Computed values

HSE06+D3(BJ) run on SnGeSSe3 (Cm), sheet, 1 layer (remark: doubtful) finished: electron affinity (EA) = 5.3 eV
optPBE-vdW run on orthorhombic Rb2KOCl (Cmcm), (110) face, 3.9-Å-thick slab finished: electron affinity (EA) = 1.8 eV
HSEsol run on Sc2S2BrI (Pmm2), sheet, 1 layer (remark: doubtful) finished: electron affinity (EA) = 4.0 eV
N12 run on tetragonal BaAl2Te4 (P4/nbm), (101) face, 7.8-Å-thick slab finished: electron affinity (EA) = 3.0 eV
r2SCAN+D3(BJ) run on WMoSSe3 (Pm), sheet, 2 layers (remark: doubtful) finished: electron affinity (EA) = 4.4 eV
HSE06 run on monoclinic CuCd2InSe4 (Cm), (010) face, 6.3-Å-thick slab finished: electron affinity (EA) = 4.0 eV
PBEsol run on monoclinic MgCdSeTe (Cc), (010) face, 4.4-Å-thick slab finished: electron affinity (EA) = 3.4 eV
PBEsol run on monoclinic CaHOAt (C2/m), (010) face, 8.3-Å-thick slab finished: electron affinity (EA) = 2.3 eV
BEEF-vdW run on monoclinic In3Se2S2 (C2/m), (110) face, 14.8-Å-thick slab finished: electron affinity (EA) = 5.2 eV
PBEsol run on cubic Cs2GeBr6 (Fm-3m), (110) face, 7.5-Å-thick slab finished: electron affinity (EA) = 5.1 eV
r2SCAN run on scheelite-type ScVO4 (I41/a), (001) surface, 5.3 Å film finished: electron affinity (EA) = 4.8 eV
r2SCAN run on YAgSSe (P21), (001) surface, 13.0 Å film finished: electron affinity (EA) = 4.3 eV
HSE06 run on orthorhombic CdS (Pmmn), (010) face, 12.7-Å-thick slab finished: electron affinity (EA) = 4.1 eV; vs observed: CdS (P63mc): electron affinity 4.5 eV (n-type)
LDA run on anatase TiO2, (110) face, 6.7-Å-thick slab finished: electron affinity (EA) = 4.6 eV; vs observed: TiO2 (anatase, I41/amd): electron affinity 4.2 eV
N12 run on rhombohedral MgCdSTe (R3m), (11-20) face, 4.3-Å-thick slab finished: electron affinity (EA) = 3.0 eV
optB88-vdW run on tetragonal Cu2CrS4 (I-42m), 2D form, 2 monolayers finished: electron affinity (EA) = 5.2 eV